{"formula": "SrSnSe2", "sg": "Pmc21", "xc": "DFT (LDA)", "remark": "doubtful: it includes the strain energy of another functional's geometry", "energy relative to the Cm structure [meV/atom]": 8.16}
{"formula": "MgZnO2", "sg": "P3m1", "xc": "DFT (r2SCAN)", "energy relative to the Cm structure [meV/atom]": -0.710}
{"formula": "SrRh2SiGe", "sg": "I4mm", "xc": "MS1", "remark": "doubtful: it includes the strain energy of another functional's geometry", "energy relative to the Cm structure [meV/atom]": -1.30}